When a H interstitial (Hᵢ) in alpha-quartz GeO₂ (P3₁21) (charge 0, spin 1/2, about C1 symmetry, nucleus: Ge with 3 O at 1.78 to 1.82 Å, with the most spin) is calculated with DD-PBE0 on HSE06 geometries (remark: this charge is never the stable one; the isotropic part lacks core polarization), the isotropic ⁷³Ge hyperfine constant is -846 MHz and the ⁷³Ge axial hyperfine parameter b (defined by A∥ = a + 2b) is -17.3 MHz.
We ran r²SCAN on HSE06 geometries on interstitial Si (Siᵢ) in zinc-blende Si₀.₅Ge₀.₅ (an ordered alloy, charge -1, spin 1/2, about C1 symmetry, nucleus: Ge with 2 Ge at 2.39 to 2.59 Å and 2 Si at 2.53 to 2.55 Å, part of the defect and with the most spin) (remark: the state is in doubt; probably depends on the cell's size; the isotropic part lacks core polarization) and found that its isotropic ⁷³Ge hyperfine constant is 0.45 MHz and its ⁷³Ge axial hyperfine parameter b (defined by A∥ = a + 2b) is -8.40 MHz.
When a divacancy (V2) (V_{Ge}–V_{Ge}) in Ge (at the measured lattice, charge -3, spin 1/2, about C1 symmetry, nucleus: Ge with 4 Ge at 2.45 to 2.52 Å, 2.52 Å from the atom with the most spin) is calculated with HSE06 (remark: probably depends on the cell's size; sensitive to the k-mesh; rough, as it's sensitive to the k-mesh; the isotropic part lacks core polarization), the isotropic ⁷³Ge hyperfine constant is -20.9 MHz and the ⁷³Ge axial hyperfine parameter b (defined by A∥ = a + 2b) is -2.47 MHz.